Computed values

PBE+U gives Gd2Ti2O5S2 in I4/mmm a V/N of 15 Å3/atom.

PET-MAD-S 1.6 (machine-learned potential) predicts that ordered In0.5Ga0.5As0.5Sb0.5 in Pmm2, orthorhombic (-1.2% biaxial strain in the (100) plane) has a V/N of 28 Å3/atom.